Simulation summary

We ran r2SCAN on a film with its surfaces parallel to the (111) planes of elemental silver (approx. thickness 10 Å, Au instead of the outermost Ag) (remark: doubtful) and found that its work function is 5.06 eV.
When a neutral Sc-on-Hg antisite (site 1 of 2) in ZrScHg6 [P-6m2] (24-atom cell) is calculated with r2SCAN, the density of states within about 0.4 eV of the Fermi level is 0.566 states/eV per atom.
We ran PBE on the (100) surface of Pd2InSb [Pmn21] (3.9 Å film) (remark: doubtful: it includes the strain energy of another functional's geometry) and found that its surface energy is 0.81 J/m2.
When a substitutional Cu impurity at the Pt site in AlPtMo6 [Pm-3] (1 out of 4) is calculated with PBEsol, the density of states within about 0.4 eV of the Fermi level is 0.662 states/eV per atom.
When a neutral O vacancy (next to 1 Ti and 1 Zr) in Ba3ZrTi2O9 [Cmm2] (30-atom cell) is calculated with PBE (remark: doubtful: the moment doesn't fit the electron count, so bands are partly filled on this k-mesh), the net spin moment of the cell is 1.506 μB and the largest spin moment on one atom is 0.523 μB.
We ran LDA on a Ti2N2O(010) slab [Cmc21] (6.0 Å slab) (remark: doubtful: it includes the strain energy of another functional's geometry) and found that its surface energy is 1.57 J/m2.
We ran LDA on a neutral vacancy on the As sublattice in AlIn2P2As [P3m1] (pure-element reservoirs, 24-atom supercell) (remark: doubtful: it includes the strain energy of another functional's geometry) and found that its formation energy is 2.53 eV.
We ran PBEsol on a substitutional As impurity at the Ge site in Si2CGe [P-4m2] (1 out of 8) and found that its density of states within about 0.4 eV of the Fermi level is 0.145 states/eV per atom.
When a substitutional Mg impurity at the Sc site in AlZnScO4 [R3m] (1 out of 4) is calculated with LDA (remark: doubtful), the substitution energy is 4.55 eV.
When ScSbSe2Te [R3m] is calculated with PBE, the calculated band gap is 0.51 eV.
We ran HSE06@PBE on Ga2LiNaS4 [I-4] and found that its calculated band gap is 3.86 eV.
We ran PBEsol on a rutile stannic oxide(110) slab [P42/mnm] (16.8 Å slab) and found that its surface energy is 1.19 J/m2.
We ran RPBE on a substitutional Ta impurity at the Ti site in TiSi2O6 [C222] (1 out of 4) and found that its calculated widest gap near the Fermi level is 3.324 eV and its calculated gap between filled and empty levels is 0.792 eV.
When Li3Ag2F5 [Immm] is calculated with PET-MAD-S 1.6 (machine-learned potential), the formation energy is -2.34 eV/atom.
We ran PBE on C substituting for N (next to 1 Ge and 2 Si) in Ge3Si3N8 [P-6] (6.25% C) and found that its calculated widest gap near the Fermi level is 1.928 eV and its calculated gap between filled and empty levels is 0.770 eV.
We ran PBE on InGaAl2As2Sb2 [Fmm2] and found that its volume is 28.2 Å³/atom.
We ran LDA on the (11-20) surface of Pb2SSe [R-3m] (8.6 Å film) and found that its electron affinity is 3.81 eV.
When a (110) film of RhAl (about 8 Å thick, with Ti for the outermost Al) is calculated with PW91, the density of states within about 0.2 eV of the Fermi level is 0.815 states/eV per atom.
When Cd substituting for Pd in PdPt3 [Pm-3m] (11.1% Cd) is calculated with PBE, the lattice constant a is 3.966 Å, the mean distance from the doped site to its 12 nearest neighbours is 2.827 Å and the change in volume per atom is 0.630 %.
We ran PBEsol on a free-standing 2D crystal of PtHfS4 and found that its electron affinity is 4.84 eV.
When a PbFCl-type zirconium oxysulfide(100) slab (7.2 Å slab) is calculated with rSCAN, the electron affinity is 4.01 eV.
We ran PBE on AlIn2Cu3O6 [C2/m] (remark: doubtful: it includes the strain energy of another functional's geometry) and found that its formation energy is -1.33 eV/atom.
We ran LDA on a neutral interstitial H atom in zinc-blende gallium(III) nitride (32 atoms/cell) and found that its calculated widest gap near the Fermi level is 1.898 eV and its calculated gap between filled and empty levels is 0.000 eV. Experimentally, undoped GaN (zincblende, F-43m) has a band gap of 3.3 eV (0 K).
When a substitutional Sb impurity at the Mo site (site 2 of 2) in Mo2NbZrS8 [P3m1] (1 out of 6) is calculated with vdW-DF-C09 (remark: doubtful: it includes the strain energy of another functional's geometry), the substitution energy is 4.23 eV.
We ran r2SCAN on a neutral Ge-on-Si antisite (site 4 of 4) in ordered PtGe0.5Si0.5 [Pm] (32 atoms/cell) and found that its density of states within about 0.4 eV of the Fermi level is 0.246 states/eV per atom.
We ran PET-OMat-S (machine-learned potential) on a Ti3CN2(10-10) slab [P-3m1] (7.9 Å slab) and found that its surface energy is 3.00 J/m2.
We ran BLYP on the (100) surface of rutile WO2 [P42/mnm] (12.4 Å film) (remark: doubtful: it includes the strain energy of another functional's geometry) and found that its surface energy is 1.47 J/m2.
When Ti6BSi2 [P-62m] is calculated with MACE-MPA-0 (machine-learned potential), the formation energy is -0.66 eV/atom.
We ran PET-MAD-S 1.6 (machine-learned potential) on a trigonal tellurium(0001) slab [P3221] (15.9 Å slab) and found that its surface energy is 0.50 J/m2.
When the (11-20) surface of NbSbF [R3m] (4.6 Å film) is calculated with PBE, the work function is 3.66 eV.
When Cd3CaRb4Cl12 [Im-3m] is calculated with LDA, the hole mass (harmonic mean over directions) is 0.697 m_e.
We ran PBE on GaBNP [R3m] and found that its calculated band gap is 0.68 eV.